Calculated properties

monoclinic (P21/c) HfO2 with Ba on 3.12% of the cation sites and compensating vacancies on 1.56% of the O sites, clamped to the polar phase's (111) plane at 0% biaxial strain, in its own lowest orientation, one quasi-random Hf31BaO63 cell
functional: r²SCAN+rVV10
remark: the monoclinic phase is strongly distorted
mean net Bader charge of Ba: 1.54 e
mean net Bader charge of Hf: 2.72 e
mean net Bader charge of O: -1.37 e